YScAl2O6 (Imm2, No. 44) was studied in DFT-r2SCAN (remark: doubtful: the cell and its end members may not have kept one structure), where its mixing enthalpy with respect to Imma YAlO3 and Imma ScAlO3 equals 9.873 meV/atom.